## α-cristobalite SiO₂(101) surface with 4.9 single silanol groups per nm², Si atom (in F2Si; bonded to 2 F, and to O and Si of the surface) of reacted SiF2 (turned into F2HOSi (with OH from the slab, on Si)), coverage 0.61 per nm²
r²SCAN+rVV10 results
remark: other products may be lower
shortest Si–F bond length: 1.58 angstrom
d_max(Si–F): 1.59 angstrom
bond length between adsorbate Si and surface O: 1.62 angstrom
bond distance r(Si–Si) to the surface: 2.34 angstrom
height above the topmost non-hydrogen atom of the adsorbate-free surface: 0.5 angstrom